[Hf(C2H3NO2)(OH)4]2− in water, distorted octahedral, singlet, ligand bound by 1 O on N and 1 carbonyl O; ligand, in any protonation state: acetohydroxamate / ωB97M-V/SMD//B3LYP-D4 with no outer waters / Wiberg bond order from Hf to the ligand's O on N: 0.61 / Wiberg bond index between Hf and the ligand's carbonyl O: 0.46 / minimum hafnium–hydroxide Wiberg bond index: 0.63 / largest Wiberg index between hafnium and any coordinated OH⁻: 0.70